{"formula": "silanol-terminated SiO2(101) in the α-cristobalite structure, αOH = 4.9 OH/nm² (single silanols only)", "case": "reaction O-SiH3* + H2O2 → O-SiH2(OH)* + H2O (oxidant's insertion; following O-H* + SiH3(NiPr2) → O-SiH3* + HNiPr2; the grafted Si is bonded to one O of the surface), lateral cell area of 1.63 nm²", "xc": "ωB97M-V//r²SCAN+rVV10 with a CCSD(T) cluster correction", "remark": "not checked against measurements", "E_ads before reaction (negative = bound) [eV]": -0.66, "energy change on going from the separated reactants to the separated products [eV]": -5.12, "E_rxn with the gaseous product still adsorbed, relative to the separated reactants [eV]": -5.52, "energy cost of desorbing the gaseous product from the surface [eV]": 0.40}
{"formula": "H-covered Si(001)-2×1", "case": "reaction Ge2H6(g) + H* → GeH3* + GeH4(g) (exchange with a surface group; the molecule's Ge atom gives one of its own H atoms to the leaving group, and takes the surface's) at a surface Si atom, 2.36 nm² cell", "xc": "r²SCAN+rVV10", "remark": "not checked against measurements", "E_ads before reaction (negative = bound) [eV]": -0.35, "energy change on going from the separated reactants to the separated products [eV]": -0.15, "E_rxn with the gaseous product still adsorbed, relative to the separated reactants [eV]": -0.30, "energy cost of desorbing the gaseous product from the surface [eV]": 0.15}
{"formula": "bare a-HfO2", "case": "etch step CCl4(g) → CCl3 (near the surface, with no covalent bond to it) + Cl (on 1 Hf), where the CCl3 is held as a cation (CCl4 breaking its C-Cl bond), A = 1.19 nm² per surface cell", "xc": "HSE06-D3(BJ)//r²SCAN+rVV10", "remark": "not checked against measurements; one patch of a glass that a learned potential made", "E_ads before reaction (negative = bound) [eV]": -0.97, "E(product) − E(separated reactants) [eV]": -0.32}
{"formula": "hydrogen-passivated germanium (111) surface", "case": "reaction Si2H6(g) + H* → SiH3* + SiH4(g) (exchange with a surface group; the molecule's Si atom gives one of its own H atoms to the leaving group, and takes the surface's) at a surface Ge atom, lateral cell area of 1.25 nm²", "xc": "rev-vdW-DF2//r²SCAN+rVV10", "remark": "not checked against measurements", "E_ads before reaction (negative = bound) [eV]": -0.20, "energy change on going from the separated reactants to the separated products [eV]": -0.44, "E_rxn with the gaseous product still adsorbed, relative to the separated reactants [eV]": -0.59, "energy cost of desorbing the gaseous product from the surface [eV]": 0.15}
{"formula": "a-Si3N4 (NH2 areal density = 4.3 nm⁻², NH areal density = 4.3 nm⁻²)", "case": "etch step (*N)3Si(NH2) + H2O(g) → (*N)3Si(OH) + NH3(g) (H2O replacing NH2), Si center with Si-N distances of 1.72, 1.75, 1.77 and 1.77 Å before reaction, 1.72 Å bond cleaved, 1.16 nm² simulation cell", "xc": "RPBE//r²SCAN+rVV10", "remark": "not checked against measurements; one patch of a glass that a learned potential made; one site of one small amorphous model; the surface is metastable, as it has a lower form", "adsorption energy E_ads before reaction (negative = exothermic) [eV]": -0.26}
{"formula": "dimerized Si0.5Ge0.5(100)-(2×1) with all dimer atoms singly capped by fluorine", "case": "etch step (*Ge)(*Si)SiF2 + HF(g) → (*Ge)SiF3 + *SiH (HF breaking the Si-Si back bond; once the site has reacted with 1 F2), at the Si that starts bonded to F at 1.59, F at 1.59, Si at 2.34 and Ge at 2.38 Å, whose 2.34 Å bond breaks, 1.22 nm² cell", "xc": "rev-vdW-DF2//r²SCAN+rVV10", "remark": "not checked against measurements; one random arrangement of the alloy", "adsorption energy E_ads before reaction (negative = exothermic) [eV]": -0.43, "E(product) − E(separated reactants) [eV]": -1.10}